Calculated properties

interstitial H in amorphous InGaZnO4 (cooled at 3 K/ps), mean over sites
functional: DD-PBE0
remark: a learned potential made the glass; not checked against measurements; some of its traps are shallow in r2SCAN, and may ionise in a larger cell
charge-state transition level (+/−) under the CBM: -0.39 eV
(+1/-1) charge transition level below the conduction band minimum, after any downhill hop in each charge state: -0.38 eV

amorphous Si3N4 with 4.3 NH2 and 4.3 NH per nm², reaction [C2H2O2]H* + RuO4 → [C2H2O2]ORuO2(OH)* at a full inhibitor layer of acetic acid (bound by AcOH + NH2* → C2H3O2* + NH3; 4.3 per nm²), less one molecule per cell,, 1.16 nm² cell
functional: r²SCAN+rVV10
remark: one patch of a glass that a learned potential made; the slab has a lower form
interatomic distance between the reacting hydrogen and oxygen atoms at the transition state: 1.09 Å
interatomic distance between the reacting carbon and oxygen atoms at the transition state: 2.37 Å
interatomic distance between the reacting carbon and hydrogen atoms at the transition state: 1.53 Å

the gas-phase dissociation NHMe → NMe + H, parent molecule: methylaminyl radical
functional: PBE0-D3(BJ)//ωB97X-D3(BJ)
remark: not checked against measurements
0 K bond dissociation energy: 3.50 eV

the reaction Ru(Me-amd)2(CO)2(g) + 1/3 Si3H8(g) → RuSi(s) + 2 CH3NCCH2(g) + 2 HCN(g) + 2 CO(g) + 13/3 H2(g), Me-amd: N,N'-dimethylacetamidinate
functional: CCSD(T) with measured sublimation enthalpies and rev-vdW-DF2's formation energy of the solid
ΔH_298K for the reaction: 5.51 eV

Si(001) 2×1 surface without co-adsorbates, reaction SiH2Cl* → SiH2* + Cl* (decomposition of an adsorbed fragment; the group's Cl moves to a surface Si atom that is three or more bonds from its site, and its Si atom bonds to a surface Si atom that is two bonds from its site) at the two atoms of one dimer (Si-SiH2Cl and Ge-Cl), 2.36 nm² cell
functional: r²SCAN+rVV10
remark: a state with two lone dangling bonds may have a lower, spin-polarized form
r(Cl-Si), bond formed, in the product geometry: 2.08 Å
Si-Si bond length of the newly formed bond in the product: 2.41 Å

a free-standing (111) film of 2 cation layers cut from polar orthorhombic (Pca21) ZrO2, polar axis c, 1×2 cell, with 1 × (O²⁻ added on the positive face and O²⁻ taken off on the negative face) per 92 Å² cell, faces named by its polarization as cut
functional: PBEsol on r²SCAN+rVV10 geometries
remark: not checked against measurements; the film left that phase as it relaxed, and what it became depends on the search
surface excess energy per unit area relative to the parent crystal, averaged over both sides: 1.036 J m⁻²
relative energy with the bulk monoclinic (P21/c) phase set to zero: 792.0 meV per cation
E(film with charges on its faces) − E(bare film), per charge pair: -1.539 eV
vacuum level of the positively polarized surface relative to the negatively polarized surface: 0.03 eV

gas-phase dissociative ionization e⁻ + AlMe(OH2) → Al(OH2) + CH3⁺ + 2 e⁻
functional: CCSD(T)//ωB97X-D3(BJ)
remark: not checked against measurements; a structure keeps a stray imaginary mode
0 K thermochemical threshold energy: 12.81 eV

aqueous conversion of [In(NO3)3(H2O)3] (octahedral, singlet, ligand bound by 3 O) to [In(NO3)3(H2O)2] (pentagonal bipyramidal, singlet, ligand bound by 5 O), balanced by liquid water; ligand, in any protonation state: nitrate
functional: r²SCAN-D4/SMD//B3LYP-D4 with no outer waters
remark: not checked against measurements
standard Gibbs free energy change at 25 °C: -2.1 kJ mol⁻¹